Compound  Symmetry  System  Functional  Remark  Formation energy [eV]
GaAl5As2Sb4  P3m1  neutral Ga vacancy, 48-atom cell, from the pure elements  DFT (PBEsol)  doubtful  1.79